| formula | space group | system | functional | ΔE_f [eV/atom] | experiment |
|---|---|---|---|---|---|
| LaNbO | P4/nmm | - | DFT-r2SCAN | -1.9 | - |
| InS | No. 92 | - | r²SCAN+rVV10 | -0.7 | InS (Pnnm): formation enthalpy -33.6 kcal/mol (298 K, combustion calorimetry) |
| AuCrF7 | P1 | - | r²SCAN+U+rVV10 | -1.9 | - |
| YAl3N4 | Pca21 | - | DFT-r2SCAN | -1.7 | - |
| InSi | P-3m1 | - | DFT-r2SCAN | 0.0 | - |
| La2Ca3N4 | No. 164 | - | DFT-r2SCAN | -1.0 | - |
| RuTi2O6 | No. 14 | - | r²SCAN+U | -2.5 | - |
| CrTe2 | No. 205 | - | DFT-r2SCAN | -0.3 | - |
| MnSb2Se5 | P1 | - | r²SCAN+rVV10 | -0.4 | - |
| SnBaSb2S6 | No. 15 | - | DFT-r2SCAN | -0.8 | - |
| CuSe | No. 164 | - | DFT-r2SCAN | -0.2 | CuSe (α, P63/mmc): formation enthalpy -39.5 kJ/mol (298.15 K, direct synthesis calorimetry) |
| ThLaC | No. 166 | NM calculation | r²SCAN+rVV10 | -0.2 | - |
| In3AgCu2 | No. 42 | - | DFT-r2SCAN | 0.0 | - |
| SiSe3 | No. 63 | - | r²SCAN+rVV10 | -0.3 | - |
| Nb2SnO7 | No. 8 | - | DFT-r2SCAN | -2.5 | - |
| CuSiO | No. 5 | - | DFT-r2SCAN | -1.5 | - |